Within PBE, LaCu2In (Fm-3m) is found to have an energy of formation of -0.28 eV per atom.

Within r2SCAN, the (001) surface of Sr3Sn2O7 (I4/mmm) is found to have an ionization potential of 4.69 eV.